Simulation summary

Mg3NP in No. 62, H_i×, supercell size: 40 atoms
functional: LDA
theoretical E_gap (HOMO-LUMO): 0.000 eV